Simulation summary

[GGA-PBEsol] Nb2Rh2InSb (I-42d): lowest zone-centre optic mode frequency (negative when imaginary) = 95.44 cm-1
[BEEF-vdW] Cu₁₁Ir (No. 189): V/N = 12.6 Å³/atom